Calculated properties

[PBEsol] cobalt [Fm3̄m, No. 225], substitutional indium dopant (InCo), 1 out of 27: substitution energy = 0.75 eV
[PET-OMat-S (machine-learned potential)] TiRh₇ [Fm3̄m, No. 225], substitutional magnesium on the titanium site (MgTi), 1 out of 4: substitution energy = 1.27 eV